## ScCu2Co (P4/mmm, no. 123)
vdW-DF2 results
mean density of states in a window of roughly ±0.2 eV centred on EF: 0.254 states/eV per atom
average electron speed at the Fermi level: 3.773 10⁵ m/s

## Ca2Ti2As2OCl2 (I4/mmm, no. 139), +1.5% biaxial strain in the (001) plane
DFT-HSE06 results
calculated band-gap energy: 0.00 eV

## TaTi2S2Se4 (Cm, no. 8)
r2SCAN+D3(BJ) results
cell volume per atom: 21.1 Å3/atom

## HfZrPt2AlBi (I-4, no. 82), -1% uniaxial strain along [001]
DFT-HSE06 results
calculated band-gap energy: 1.17 eV

## SnZrS2Se2 (C2/m)
rev-vdW-DF2 results
heat of formation: -0.93 eV per atom

## Ga5Sb3As2 (C2, no. 5)
HSEsol results
calculated minimum direct energy gap: 0.791 eV
median optical transition energy: 3.813 eV

## PuIn2 (Fd-3m)
optB86b-vdW+SOC results
highest spin moment of any atom: 5.049 Bohr magnetons
magnitude of the largest atomic orbital magnetic moment: 2.487 Bohr magnetons

## Pt4GeSi (P4/mmm, no. 123)
DFT-r2SCAN results
cell volume per atom: 16.1 Å3/atom

## In5N2Sb3 (Imm2, no. 44), at 1 GPa
PET-OMat-S (machine-learned potential) results
cell volume per atom: 23.8 Å3/atom

## MnFeGe (Pmmn), at 2 GPa
DFT-PBEsol results
cell volume per atom: 12.4 Å3/atom

## In2FeCo9N3 (P-3m1, no. 164)
PBEsol+DMFT results
calculated band-gap energy: 0.00 eV

## Mn3N2 (manganese(II) nitride) (I4/mmm, no. 139), +1% biaxial strain in the (001) plane
PBEsol+DMFT results
remark: not the ground state
max. long-lived d moment (PM state): 3.706 Bohr magnetons
maximum equal-time d-shell moment: 3.880 Bohr magnetons